wurtzite AlN in P63mc, C on Al's site, neutral, 1 unpaired electron, C relaxed off the site / PBEsol / on-site force constant of C (softest direction): 4.2 eV/Å² / on-site force constant of C (intermediate direction): 32.7 eV/Å² / on-site force constant of C (stiffest direction): 33.9 eV/Å²
hydrogen interstitial defect in amorphous In-Ga-Zn oxide of metal composition In:Ga:Zn = 5:1:3 / HISS (remark: a learned potential made the glass; not checked against measurements) / standard deviation over sites of the lowest single-hop barrier (charge +1, the proton moves to another O): 0.27 eV
iPrOH adsorbed on chlorinated monoclinic HfO2(-111), with 2.3 terminal Cl and 6.9 bridging Cl per nm², coverage 0.76 × 10¹⁴ cm⁻², molecular state / HSE06-D3//r2SCAN+rVV10 (remark: not checked against measurements) / adsorption energy (negative if bound): -0.63 eV
monoclinic zirconium dioxide in P21/c, interstitial hydrogen atom, charge +1, C1 symmetry, local vibrational mode: the highest of 2, mainly a stretch of O-H / r2SCAN / harmonic wavenumber: 3512 cm-1 / harmonic wavenumber (D in place of the defect's H): 2553 cm-1 / harmonic wavenumber (¹⁸O in place of ¹⁶O at an O 0.98 Å from the defect's H): 3501 cm-1
silicon (Si), substitutional nickel, charge -2, spin 1, about C3v symmetry, nucleus: Si with 1 Ni at 2.26 Å and 3 Si at 2.35 to 2.37 Å, 2.26 Å from the atom with the most spin, mean of 3 alike / r2SCAN on HSE06 geometries (remark: the isotropic part lacks core polarization) / isotropic ²⁹Si hyperfine coupling a: -67.9 MHz / axial ²⁹Si hyperfine coupling b (A∥ = a + 2b): -7.34 MHz
tetragonal pentatungsten trisilicide / PBEsol / lattice constant a: 9.5968 Å / lattice constant c: 4.9295 Å [experimental value: a = 9.605, c = 4.964 Å (W5Si3 type)]
isolated system of one neutral vanadium atom and one neutral copper atom, spin treatment: unrestricted, state: lowest found / scalar-relativistic r2SCAN / net number of unpaired spins (1.1 Å apart): 4 / net number of unpaired spins (1.2 Å apart): 4 / net number of unpaired spins (1.3 Å apart): 4 / net number of unpaired spins (1.4 Å apart): 4 / net number of unpaired spins (1.5 Å apart): 4 / net number of unpaired spins (1.6 Å apart): 4
solid InF3 in R-3c, etch reaction InF3(s) + HCl(g) → InF2Cl(g) + HF(g) / RPBE//r2SCAN+rVV10 (remark: only r2SCAN+rVV10 has a lab check's verdict) / overall reaction energy per atom removed: 1.35 eV
clean TiN(100) surface, reaction MoO2Cl2 → MoO2Cl* + Cl* at a full inhibitor layer of CF3COOH (bound by CF3COOH → C2O2F3* + ½ H2; 5.6 per nm²), 1.78 nm² periodic slab, gas held at 10 Pa / transition-state theory on r2SCAN+rVV10 (remark: not checked against measurements; a higher saddle may lie on the way; its electronic state is in doubt; the product can fall back, so it assumes a further step that takes 1 s; with estimated vibrations) / log10 of the net rate per site in s⁻¹, ignoring competing reactions (250 °C): -39.3 / log10 of the net rate per site in s⁻¹, ignoring competing reactions (400 °C): -33.7 / log10 of the net rate per site in s⁻¹, ignoring competing reactions (550 °C): -30.1
molybdenum disilicide (MoSi2) in I4/mmm, stacking fault with (110) as the fault plane, offset by 1/4[1-11], ε_⊥ = 3% (tensile), with the work term at fixed normal stress / r2SCAN (remark: this method missed its lab check) / fault energy: 407 mJ/m²
monoclinic (P21/c) HfO2 with Mo on 12.5% of the cation sites and compensating vacancies on 6.25% of the cation sites, stress-free, one quasi-random Hf26Mo4O64 cell / LDA / mean static permittivity (at fixed strain): 19.3 / lowest principal static permittivity (at fixed strain): 16.0 / middle principal static permittivity (at fixed strain): 20.6 / highest principal static permittivity (at fixed strain): 21.3
outward diffusion of N at the stepped Mo(321) surface, 1.8 N atoms/nm², from its most stable site 2.15 to 4.3 Å deep to that up to 2.15 Å deep / BEEF-vdW + harmonic transition-state theory on rescaled rev-vdW-DF2 geometries and vibrations / log10 of the rate constant in s⁻¹ (200 °C): 3.8 / log10 of the rate constant in s⁻¹ (300 °C): 5.4 / log10 of the rate constant in s⁻¹ (400 °C): 6.5
bare Ru(0001), ordered monolayer of the thiol C10H5F17S (R-SH → RS* + ½ H2, R = 1H,1H,2H,2H-perfluorodecyl) / BEEF-vdW on rev-vdW-DF2 geometries (remark: this kind of calculation missed its lab check) / packing density with the lowest energy per molecule (out of 2.27, 2.65 and 3.17): 2.65 molecules/nm²
reduced-density amorphous InGaZnO4 (ρ = 4.75 g cm⁻³), O atom (bonded to 3 In and 1 Zn at 1.99 to 2.19 Å), defect-free, melt-quenched sample 6 / r2SCAN with semicore states (remark: such values missed their lab check; a learned potential made the glass) / quadrupole coupling C_Q of ¹⁷O: 2.72 MHz
alpha-quartz silicon dioxide in P3221, carbon-on-oxygen substitution, q = +1, S = 1/2, approximately C1 symmetry / HSE06 (remark: this charge is never the stable one) / net spin on all the C atoms: 0.72 electrons / net spin on all the O atoms: 0.22 electrons / net spin on all the Si atoms: 0.06 electrons
N-for-O substitution in amorphous Ga-Zn oxide with 1 Ga to every 2 Zn, charge 0, with N bonded to Ga at 1.94 Å, Zn at 2.02 Å, Zn at 2.12 Å, Zn at 2.20 Å / r2SCAN (remark: a learned potential made the glass) / Bader charge of that N: -1.14 e
the reaction (CH3)3CNH2* → CH3C(CH2)(CH3)NH2* + H* on Rh(111) precovered with 7.9 NH per nm², 1.01 nm² cell / harmonic transition-state theory on r2SCAN+rVV10//rev-vdW-DF2 (remark: the same calculation in rev-vdW-DF2 missed its lab check on clean surfaces' barriers; the layer rearranges into a higher form than its reference, and a lower one may exist; the slab's lower magnetic state isn't used; may be too fast, as any rise to the separated fragments isn't counted) / log10 of the forward rate constant in s⁻¹ (200 °C): -1.4 / log10 of the forward rate constant in s⁻¹ (300 °C): 0.8 / log10 of the forward rate constant in s⁻¹ (400 °C): 2.4 / log10 of the reaction probability per collision from the gas (300 °C, if the layer doesn't block it): -10.7
an O vacancy with 2 N in place of 2 O beside it near the interface of amorphous HfO2 on amorphous In2O3, 5.4 Å into the amorphous HfO2 from interface 1 / TASK (remark: one site in one model; shallow levels aren't counted; a nearby site is lower; a lower state of another sort isn't counted; the defect moves or rebonds away from this site; includes a wider rearrangement of the stack) / stable charge with the Fermi level at the VBM of amorphous In2O3: 4 e / stable charge with the Fermi level at the CBM of amorphous In2O3: 2 e
oxygen vacancy near the a-SiO2/a-InGaZnO4 interface (model 2), 5.7 Å into the a-SiO2 from interface 1 / HISS (remark: one site in one model; shallow levels aren't counted) / stable charge with the Fermi level at the VBM of amorphous InGaZnO4: 2 e / stable charge with the Fermi level at the CBM of amorphous InGaZnO4: 0.00 e
gaseous MoO2Br2, 10 Pa in 100 Pa N2 / ωB97M-V//PBE0-D3(BJ) (remark: not checked against measurements) / log10 of the equilibrium fraction of formula units that are monomers (100 °C): 0.0 / log10 of the equilibrium fraction of formula units that are monomers (200 °C): 0.0 / log10 of the equilibrium fraction of formula units that are monomers (300 °C): 0.0 / log10 of the equilibrium fraction of formula units that are monomers (400 °C): 0.0
amorphous InGaZnO_x (In/Ga/Zn molar ratio 2/1/2), O atom (of a hydroxyl; neighbours Zn at 2.03 Å (which has 5 O), Zn at 2.10 Å (4 O), In at 2.23 Å (5 O); H at 0.976 Å; 0.98 Å from the defect) at interstitial H (charge +1; as a hydroxyl; nearest metals Zn at 2.5 Å, Zn at 2.6 Å, In at 2.8 Å, Zn at 2.9 Å and Zn at 3.0 Å) / HSE06 ΔSCF on r2SCAN geometries (remark: a learned potential made the glass; without the cell's charged background, about 0.2 eV higher per unit of positive charge) / core-level O 1s binding-energy shift (relative to its element's mean in the defect-free film): 2.48 eV
amorphous GaZnO_x (Ga/Zn = 5/1), Zn atom (bonded to 4 O at 1.90 to 2.10 Å), defect-free, melt-quenched sample 1 / r2SCAN with semicore states (remark: such values missed their lab check; a learned potential made the glass) / quadrupole coupling C_Q of ⁶⁷Zn: 28.1 MHz
wurtzite GaN co-doped with Mg (12.5% of cation sites) and Zr (12.5% of cation sites), fully relaxed Ga36Mg6Zr6N48 supercell, one special quasi-random structure / LDA (remark: not checked against measurements) / static permittivity perpendicular to c (at fixed strain): 10.69 / static permittivity along c (at fixed strain): 13.76
bare W(110) versus amorphous Si3N4 with 4.3 NH2 and 4.3 NH per nm², initial uptake of (cyclopentadienyl)trimethoxohafnium after the inhibitor aniline (100 Pa; a layer with a one-molecule gap in each cell wherever it stays), precursor at 10 Pa / transition-state theory on optB88-vdW//r2SCAN+rVV10 (no better than guessing on published processes) (remark: r2SCAN+rVV10 missed its lab check on sticking probabilities; first steps on ideal surfaces, not a film's selectivity; one patch of a glass that a learned potential made; the slab has a lower form; this approach missed its lab check on selectivity; uptake on W(110) may be too high) / log10 of the uptake rate on W(110) over that on Si3N4 (150 °C): 3.2 / log10 of the uptake rate on W(110) over that on Si3N4 (250 °C): 3.8 / log10 of the uptake rate on W(110) over that on Si3N4 (350 °C): 4.5